Calculated properties

Within r2SCAN+D3(BJ), NaK$_{2}$P in Fm$\bar{3}$m, No. 225 (remark: doubtful) is found to have a hole mass (harmonic mean over directions) of 2.767 m_e.
Ca$_{8}$SnGeP$_{2}$ in I4/mmm, No. 139 was studied in PBEsol, where its volume equals 28.8 Å³ per atom.
Within r2SCAN, CsCd$_{4}$As$_{3}$ in P4/mmm, No. 123 is found to have a calculated smallest direct gap of 0.616 eV.
Within HSE06, MgCd$_{3}$Te$_{4}$ in P3m1, No. 156 (-1% uniaxial strain along [1-100]) is found to have a lowest optical phonon at the zone centre (negative if imaginary) of 24.97 cm⁻¹.
2H-silicon carbide in P6$_{3}$mc, No. 186 was studied in GFN1-xTB (tight binding), where its lowest optical phonon at the zone centre (negative if imaginary) equals 232.6 cm⁻¹.
Within optB88-vdW, Ba$_{2}$Pt$_{3}$Ga in Pmm2, No. 25 (remark: doubtful: it includes the strain energy of another functional's geometry) is found to have an energy of formation of -0.84 eV per atom.
Mg$_{4}$ZnO$_{5}$ in I4/mmm, No. 139 was studied in DD-r2SCANH, where its calculated smallest direct gap equals 7.048 eV.
ZrTi$_{4}$VN$_{6}$ in R3, No. 146 was studied in PET-OMat-S (machine-learned potential), where its shear modulus (Hill average) equals 118.3 GPa, its Young's modulus (Hill average) equals 306.6 GPa, its elastic constant C11 equals 456.5 GPa, its elastic constant C12 equals 160.6 GPa, its elastic constant C13 equals 122.2 GPa and its elastic constant C33 equals 525.8 GPa.
ZnCd$_{3}$Te$_{4}$ in Pmm2, No. 25 was studied in PET-MAD-S 1.6 (machine-learned potential), where its bulk modulus equals 40 GPa.
SrFeCoSi2 in I-4m2 (+2.25% biaxial strain in the (001) plane, other dimensions held) was studied in HISS, where its calculated band gap equals 0.00 eV.
Within LDA, IrGa2 in Fm-3m is found to have a density of states within about 0.2 eV of the Fermi level of 0.417 states/eV per atom, a mean Fermi velocity of 8.869 10⁵ m/s, a shear modulus (Hill average) of 28.33 GPa, a Young's modulus (Hill average) of 80.33 GPa, an elastic constant C11 of 190.1 GPa and an elastic constant C12 of 149.8 GPa.
Within PBEsol, SrCaPCl in P3m1, No. 156 is found to have a mean electron mass of 0.70 electron masses.
CaIn$_{2}$Cl$_{4}$ in C2/m, No. 12 was studied in rVV10, where its hole mass (harmonic mean over directions) equals 1.139 m_e, its shear modulus (Hill average) equals 8.53 GPa, its Young's modulus (Hill average) equals 20.75 GPa and its Poisson's ratio (Hill average) equals 0.216.
CsGeF$_{3}$ in R3c, No. 161 was studied in optB88-vdW, where its calculated band gap equals 4.39 eV.
Within LDA, Ca2SnPtO6 in C2/m (remark: doubtful) is found to have a mean electron mass of 1.17 electron masses.
Within mBEEF, Ta$_{2}$CoAl$_{3}$ in R$\bar{3}$m, No. 166 is found to have an energy of formation of -0.40 eV per atom.
Within r2SCAN, HfInSe in P4/nmm, No. 129 is found to have a density of states within about 0.2 eV of the Fermi level of 0.367 states/eV per atom, a Drude plasma energy (mean over directions) of 4.590 eV, a Drude plasma energy (in the basal plane) of 5.507 eV, a Drude plasma energy (along c) of 1.593 eV, a resistivity times mean free path, ρλ (mean over directions) of 18.08 10⁻¹⁶ Ω m² and a resistivity times mean free path, ρλ (in the basal plane) of 13.29 10⁻¹⁶ Ω m².
Within r2SCAN, LiC$_{2}$HO$_{2}$ in P$\bar{1}$, No. 2 (-1.5% uniaxial strain along [100]) is found to have an energy relative to the unstrained cell of 0.411 meV/atom and a uniaxial stress, positive in tension of -0.809 GPa.
InGa$_{3}$As$_{4}$ in Amm2, No. 38 was studied in HSE06, where its volume equals 24.3 Å³ per atom.
Mg2HgZnTe4 in I-42m was studied in MACE-MPA-0 (machine-learned potential), where its elastic constant C44 equals 19.79 GPa, its highest zone-centre vibration of the computed cell equals 234.1 cm⁻¹, its Poisson's ratio (Hill average) equals 0.327, its longitudinal speed of sound in a polycrystal equals 3.342 km/s, its transverse speed of sound in a polycrystal equals 1.695 km/s and its elastic Debye temperature equals 174.5 K.
Cs4TlCl5 in I4 (-2.4% uniaxial strain along [100]) was studied in r2SCAN+SOC, where its calculated smallest direct gap equals 4.262 eV.
Ca3FeCu2O6 in C2/m was studied in PET-OMat-S (machine-learned potential) (remark: without LO-TO splitting), where its top optical phonon equals 581 cm⁻¹.
Within MACE-MPA-0 (machine-learned potential), 2H-CuAlO2 in P63/mmc (-0.8% biaxial strain in the (10-10) plane) is found to have an energy relative to the unstrained cell of 1.756 meV/atom and a mean in-plane stress, positive in tension of -3.476 GPa.
Within MACE-MPA-0 (machine-learned potential), Y$_{3}$AlN$_{4}$ in R3m, No. 160 is found to have an energy of formation of -1.30 eV per atom.